Computed values

r²SCAN gives HfZr2Ni4Sb4 (space group I-42m, no. 121) a root mean square atomic displacement (Hf, ∥ c, 298 K) of 0.066 Å, a u_rms,⊥c(Hf, 298 K) of 0.062 Å, a root mean square atomic displacement (Zr, ∥ c, 298 K) of 0.063 Å, a u_rms,⊥c(Zr, 298 K) of 0.063 Å, a root mean square atomic displacement (Ni, ∥ c, 298 K) of 0.071 Å and a u_rms,⊥c(Ni, 298 K) of 0.070 Å.
r2SCAN+rVV10 gives Ba3BiO3Cl3 (space group Pnma, no. 62) a r.m.s. amplitude of vibration of oxygen parallel to the a axis at 298 K of 0.114 Å, a root-mean-square displacement of oxygen atoms along b at 298 K of 0.111 Å, a root mean square atomic displacement (O, ∥ c, 298 K) of 0.140 Å, a r.m.s. amplitude of vibration of chlorine parallel to the a axis at 298 K of 0.158 Å, a root-mean-square displacement of chlorine atoms along b at 298 K of 0.159 Å and a root mean square atomic displacement (Cl, ∥ c, 298 K) of 0.133 Å.
r²SCAN predicts that AgCuAl2Se4 (space group I-42m, no. 121) has a root mean square atomic displacement (Se, ∥ c, 298 K) of 0.103 Å and a u_rms,⊥c(Se, 298 K) of 0.108 Å.
r²SCAN gives CsPO2N2H4 (space group P43212, no. 96) a root mean square atomic displacement (N, ∥ c, 298 K) of 0.144 Å, a u_rms,⊥c(N, 298 K) of 0.150 Å, a root mean square atomic displacement (H, ∥ c, 298 K) of 0.198 Å and a u_rms,⊥c(H, 298 K) of 0.190 Å.
r²SCAN predicts that ZrAu3 (space group Pmmn, no. 59) has a r.m.s. amplitude of vibration of zirconium parallel to the a axis at 298 K of 0.075 Å, a root-mean-square displacement of zirconium atoms along b at 298 K of 0.081 Å, a root mean square atomic displacement (Zr, ∥ c, 298 K) of 0.081 Å, a r.m.s. amplitude of vibration of gold parallel to the a axis at 298 K of 0.082 Å, a root-mean-square displacement of gold atoms along b at 298 K of 0.096 Å and a root mean square atomic displacement (Au, ∥ c, 298 K) of 0.080 Å.
r²SCAN predicts that YCuMgSe3 (space group P21/m, no. 11) has a r.m.s. amplitude of vibration of yttrium parallel to the a axis at 298 K of 0.092 Å, a root-mean-square displacement of yttrium atoms along b at 298 K of 0.080 Å, a root mean square atomic displacement (Y, ∥ c, 298 K) of 0.102 Å, a r.m.s. amplitude of vibration of copper parallel to the a axis at 298 K of 0.132 Å, a root-mean-square displacement of copper atoms along b at 298 K of 0.114 Å and a root mean square atomic displacement (Cu, ∥ c, 298 K) of 0.109 Å.
r2SCAN+U gives TiVF6 (space group R-3) a root mean square atomic displacement (Ti, ∥ c, 298 K) of 0.077 Å, a u_rms,⊥c(Ti, 298 K) of 0.085 Å, a root mean square atomic displacement (V, ∥ c, 298 K) of 0.079 Å, a u_rms,⊥c(V, 298 K) of 0.086 Å, a root mean square atomic displacement (F, ∥ c, 298 K) of 0.122 Å and a u_rms,⊥c(F, 298 K) of 0.124 Å.
r²SCAN predicts that LiCaN (space group Pnma, no. 62) has a r.m.s. amplitude of vibration of lithium parallel to the a axis at 298 K of 0.119 Å, a root-mean-square displacement of lithium atoms along b at 298 K of 0.098 Å, a root mean square atomic displacement (Li, ∥ c, 298 K) of 0.105 Å, a r.m.s. amplitude of vibration of calcium parallel to the a axis at 298 K of 0.078 Å, a root-mean-square displacement of calcium atoms along b at 298 K of 0.082 Å and a root mean square atomic displacement (Ca, ∥ c, 298 K) of 0.082 Å.
r²SCAN gives AgMgIrF6 (space group P-31c, no. 163) a root mean square atomic displacement (Ag, ∥ c, 298 K) of 0.107 Å, a u_rms,⊥c(Ag, 298 K) of 0.130 Å, a root mean square atomic displacement (Mg, ∥ c, 298 K) of 0.137 Å, a u_rms,⊥c(Mg, 298 K) of 0.101 Å, a root mean square atomic displacement (Ir, ∥ c, 298 K) of 0.115 Å and a u_rms,⊥c(Ir, 298 K) of 0.092 Å.
r²SCAN predicts that Ag2BeGeO4 (space group I-4, no. 82) has a root mean square atomic displacement (Ag, ∥ c, 298 K) of 0.148 Å, a u_rms,⊥c(Ag, 298 K) of 0.113 Å, a root mean square atomic displacement (Be, ∥ c, 298 K) of 0.090 Å, a u_rms,⊥c(Be, 298 K) of 0.085 Å, a root mean square atomic displacement (Ge, ∥ c, 298 K) of 0.080 Å and a u_rms,⊥c(Ge, 298 K) of 0.074 Å.
r²SCAN predicts that NaGdMgWO6 (space group P21) has a r.m.s. amplitude of vibration of oxygen parallel to the a axis at 298 K of 0.080 Å, a root-mean-square displacement of oxygen atoms along b at 298 K of 0.081 Å and a root mean square atomic displacement (O, ∥ c, 298 K) of 0.080 Å.
r2SCAN+U predicts that Zn2MnSbO6 (space group P1, no. 1) has a r.m.s. amplitude of vibration of antimony parallel to the a axis at 298 K of 0.054 Å, a root-mean-square displacement of antimony atoms along b at 298 K of 0.055 Å, a root mean square atomic displacement (Sb, ∥ c, 298 K) of 0.056 Å, a r.m.s. amplitude of vibration of oxygen parallel to the a axis at 298 K of 0.074 Å, a root-mean-square displacement of oxygen atoms along b at 298 K of 0.073 Å and a root mean square atomic displacement (O, ∥ c, 298 K) of 0.079 Å.
r²SCAN predicts that Rb3Sn2(SO4)2Cl3 (space group C2/m, no. 12) has a r.m.s. amplitude of vibration of rubidium parallel to the a axis at 298 K of 0.165 Å, a root-mean-square displacement of rubidium atoms along b at 298 K of 0.171 Å, a root mean square atomic displacement (Rb, ∥ c, 298 K) of 0.151 Å, a r.m.s. amplitude of vibration of tin parallel to the a axis at 298 K of 0.145 Å, a root-mean-square displacement of tin atoms along b at 298 K of 0.148 Å and a root mean square atomic displacement (Sn, ∥ c, 298 K) of 0.156 Å.
r²SCAN gives Ag3SbS3 (space group P21/c) a r.m.s. amplitude of vibration of sulfur parallel to the a axis at 298 K of 0.146 Å, a root-mean-square displacement of sulfur atoms along b at 298 K of 0.138 Å and a root mean square atomic displacement (S, ∥ c, 298 K) of 0.143 Å.
r2SCAN+U predicts that CrVO3 (space group R3c, no. 161) has a root mean square atomic displacement (Cr, ∥ c, 298 K) of 0.055 Å, a u_rms,⊥c(Cr, 298 K) of 0.053 Å, a root mean square atomic displacement (V, ∥ c, 298 K) of 0.057 Å, a u_rms,⊥c(V, 298 K) of 0.055 Å, a root mean square atomic displacement (O, ∥ c, 298 K) of 0.069 Å and a u_rms,⊥c(O, 298 K) of 0.064 Å.
r²SCAN predicts that Cu2InGaSe4 (space group I-4, no. 82) has a root mean square atomic displacement (Se, ∥ c, 298 K) of 0.101 Å and a u_rms,⊥c(Se, 298 K) of 0.100 Å.
r²SCAN predicts that K2Nd2IrO7 (space group R-3c, no. 167) has a root mean square atomic displacement (K, ∥ c, 298 K) of 0.088 Å, a u_rms,⊥c(K, 298 K) of 0.128 Å, a root mean square atomic displacement (Nd, ∥ c, 298 K) of 0.071 Å, a u_rms,⊥c(Nd, 298 K) of 0.080 Å, a root mean square atomic displacement (Ir, ∥ c, 298 K) of 0.076 Å and a u_rms,⊥c(Ir, 298 K) of 0.062 Å.
r²SCAN gives Na2AlSi3O8(OH) (space group P-1, no. 2) a r.m.s. amplitude of vibration of oxygen parallel to the a axis at 298 K of 0.107 Å, a root-mean-square displacement of oxygen atoms along b at 298 K of 0.107 Å and a root mean square atomic displacement (O, ∥ c, 298 K) of 0.104 Å.
r²SCAN gives BaAg (space group Pnma, no. 62) a r.m.s. amplitude of vibration of barium parallel to the a axis at 298 K of 0.141 Å, a root-mean-square displacement of barium atoms along b at 298 K of 0.141 Å, a root mean square atomic displacement (Ba, ∥ c, 298 K) of 0.142 Å, a r.m.s. amplitude of vibration of silver parallel to the a axis at 298 K of 0.150 Å, a root-mean-square displacement of silver atoms along b at 298 K of 0.140 Å and a root mean square atomic displacement (Ag, ∥ c, 298 K) of 0.156 Å.
r²SCAN predicts that K4Ru(NO2)6 (space group R-3) has a root mean square atomic displacement (O, ∥ c, 298 K) of 0.163 Å and a u_rms,⊥c(O, 298 K) of 0.156 Å.
r2SCAN+rVV10 predicts that orthorhombic CaCl2 (space group Pnnm) has a r.m.s. amplitude of vibration of calcium parallel to the a axis at 298 K of 0.136 Å, a root-mean-square displacement of calcium atoms along b at 298 K of 0.133 Å, a root mean square atomic displacement (Ca, ∥ c, 298 K) of 0.117 Å, a r.m.s. amplitude of vibration of chlorine parallel to the a axis at 298 K of 0.163 Å, a root-mean-square displacement of chlorine atoms along b at 298 K of 0.163 Å and a root mean square atomic displacement (Cl, ∥ c, 298 K) of 0.138 Å.
r2SCAN+rVV10 predicts that CuHg2GaSe4 (space group I-42m, no. 121) has a root mean square atomic displacement (Cu, ∥ c, 298 K) of 0.145 Å, a u_rms,⊥c(Cu, 298 K) of 0.147 Å, a root mean square atomic displacement (Hg, ∥ c, 298 K) of 0.154 Å, a u_rms,⊥c(Hg, 298 K) of 0.183 Å, a root mean square atomic displacement (Ga, ∥ c, 298 K) of 0.112 Å and a u_rms,⊥c(Ga, 298 K) of 0.115 Å.
r²SCAN predicts that lithium permanganate (space group Cmcm, no. 63) has a r.m.s. amplitude of vibration of lithium parallel to the a axis at 298 K of 0.146 Å, a root-mean-square displacement of lithium atoms along b at 298 K of 0.137 Å, a root mean square atomic displacement (Li, ∥ c, 298 K) of 0.142 Å, a r.m.s. amplitude of vibration of manganese parallel to the a axis at 298 K of 0.089 Å, a root-mean-square displacement of manganese atoms along b at 298 K of 0.097 Å and a root mean square atomic displacement (Mn, ∥ c, 298 K) of 0.107 Å.
r²SCAN predicts that KCO2N3 (space group P21/c) has a r.m.s. amplitude of vibration of oxygen parallel to the a axis at 298 K of 0.173 Å, a root-mean-square displacement of oxygen atoms along b at 298 K of 0.203 Å, a root mean square atomic displacement (O, ∥ c, 298 K) of 0.216 Å, a r.m.s. amplitude of vibration of nitrogen parallel to the a axis at 298 K of 0.153 Å, a root-mean-square displacement of nitrogen atoms along b at 298 K of 0.189 Å and a root mean square atomic displacement (N, ∥ c, 298 K) of 0.180 Å.
r²SCAN predicts that AgMgRhF6 (space group P-31c, no. 163) has a root mean square atomic displacement (Ag, ∥ c, 298 K) of 0.106 Å, a u_rms,⊥c(Ag, 298 K) of 0.128 Å, a root mean square atomic displacement (Mg, ∥ c, 298 K) of 0.134 Å, a u_rms,⊥c(Mg, 298 K) of 0.098 Å, a root mean square atomic displacement (Rh, ∥ c, 298 K) of 0.114 Å and a u_rms,⊥c(Rh, 298 K) of 0.090 Å.
r2SCAN+rVV10 predicts that BaZnCl4 (space group Pbcn, no. 60) has a r.m.s. amplitude of vibration of chlorine parallel to the a axis at 298 K of 0.172 Å, a root-mean-square displacement of chlorine atoms along b at 298 K of 0.154 Å and a root mean square atomic displacement (Cl, ∥ c, 298 K) of 0.170 Å.
r²SCAN predicts that La3Re2O10 (space group C2/m, no. 12) has a r.m.s. amplitude of vibration of oxygen parallel to the a axis at 298 K of 0.090 Å, a root-mean-square displacement of oxygen atoms along b at 298 K of 0.087 Å and a root mean square atomic displacement (O, ∥ c, 298 K) of 0.089 Å.
r²SCAN gives Dy2SnS5 (space group Pbam) a r.m.s. amplitude of vibration of dysprosium parallel to the a axis at 298 K of 0.095 Å, a root-mean-square displacement of dysprosium atoms along b at 298 K of 0.077 Å, a root mean square atomic displacement (Dy, ∥ c, 298 K) of 0.073 Å, a r.m.s. amplitude of vibration of tin parallel to the a axis at 298 K of 0.089 Å, a root-mean-square displacement of tin atoms along b at 298 K of 0.076 Å and a root mean square atomic displacement (Sn, ∥ c, 298 K) of 0.071 Å.
r²SCAN predicts that Sr2P2TeO9 (space group P-1, no. 2) has a r.m.s. amplitude of vibration of strontium parallel to the a axis at 298 K of 0.103 Å, a root-mean-square displacement of strontium atoms along b at 298 K of 0.099 Å, a root mean square atomic displacement (Sr, ∥ c, 298 K) of 0.101 Å, a r.m.s. amplitude of vibration of phosphorus parallel to the a axis at 298 K of 0.082 Å, a root-mean-square displacement of phosphorus atoms along b at 298 K of 0.084 Å and a root mean square atomic displacement (P, ∥ c, 298 K) of 0.079 Å.
r2SCAN+U predicts that ZnNiGeO4 (space group P4122, no. 91) has a root mean square atomic displacement (Zn, ∥ c, 298 K) of 0.072 Å, a u_rms,⊥c(Zn, 298 K) of 0.069 Å, a root mean square atomic displacement (Ni, ∥ c, 298 K) of 0.064 Å, a u_rms,⊥c(Ni, 298 K) of 0.062 Å, a root mean square atomic displacement (Ge, ∥ c, 298 K) of 0.057 Å and a u_rms,⊥c(Ge, 298 K) of 0.056 Å.
r2SCAN+rVV10 gives Ca5TeSe4 (space group I4/m) a root mean square atomic displacement (Ca, ∥ c, 298 K) of 0.100 Å, a u_rms,⊥c(Ca, 298 K) of 0.099 Å, a root mean square atomic displacement (Te, ∥ c, 298 K) of 0.085 Å, a u_rms,⊥c(Te, 298 K) of 0.092 Å, a root mean square atomic displacement (Se, ∥ c, 298 K) of 0.094 Å and a u_rms,⊥c(Se, 298 K) of 0.092 Å.
r2SCAN+rVV10 predicts that C4H4CoN2O6V2 (space group C2/c, no. 15) has a r.m.s. amplitude of vibration of cobalt parallel to the a axis at 298 K of 0.089 Å, a root-mean-square displacement of cobalt atoms along b at 298 K of 0.090 Å, a root mean square atomic displacement (Co, ∥ c, 298 K) of 0.087 Å, a r.m.s. amplitude of vibration of vanadium parallel to the a axis at 298 K of 0.071 Å, a root-mean-square displacement of vanadium atoms along b at 298 K of 0.086 Å and a root mean square atomic displacement (V, ∥ c, 298 K) of 0.071 Å.